{"formula": "HfO2 (hafnium oxide)", "sg": "Pca21, orthorhombic", "case": "vacancy-C pair (V_O–C_O), charge +1, spin 1/2, on the O site with 4 Hf at a mean 2.18 Å and the O site with 4 Hf at a mean 2.18 Å, about C1 symmetry, nucleus: Hf with 6 O at 1.99 to 2.84 Å and 1 C at 2.15 Å, 2.15 Å from the atom with the most spin", "xc": "DD-PBE0 on HSE06 geometries", "remark": "this charge is never the stable one; the electron may be partly the host's own; the isotropic part lacks core polarization", "Hf-177 isotropic HFCC [MHz]": -13.9, "dipolar ¹⁷⁷Hf hyperfine coupling constant T (A∥ = a_iso + 2T) [MHz]": -0.73}
{"formula": "HfZrO4", "sg": "Pc", "case": "W on Hf's site next to Y on Hf's site, polar orthorhombic phase, Hf and Zr in alternate (001) planes, charge -1, spin 1, about C1 symmetry, nucleus: Hf with 7 O at 2.05 to 2.25 Å, 3.53 Å from the atom with the most spin", "xc": "PBEsol on HSE06 geometries", "remark": "hardly checked against measurements for such a metal; the isotropic part lacks core polarization", "Hf-177 isotropic HFCC [MHz]": 4.35, "dipolar ¹⁷⁷Hf hyperfine coupling constant T (A∥ = a_iso + 2T) [MHz]": 0.32}